{"formula": "clean Mo(110) surface versus an a-SiO2 surface with 4.1 OH groups per nm²", "case": "initial uptake of MoCl5 after the inhibitor 1,3-dimethylimidazol-2-ylidene (100 Pa; a layer with a one-molecule gap in each cell wherever it stays), precursor pressure at the surface 10 Pa", "xc": "transition-state theory on r2SCAN+rVV10 (no better than guessing on published processes)", "remark": "this method missed its lab check on sticking probabilities; first steps on ideal surfaces, not a film's selectivity; one patch of a glass that a learned potential made; the slab has a lower form; this approach missed its lab check on selectivity; uptake on Mo(110) may be too high; uptake on SiO2 may be too low", "log10 uptake rate on Mo(110) minus log10 uptake rate on SiO2 at 250 °C": 1.0, "log10 uptake rate on Mo(110) minus log10 uptake rate on SiO2 at 400 °C": 1.8, "log10 uptake rate on Mo(110) minus log10 uptake rate on SiO2 at 550 °C": 2.2}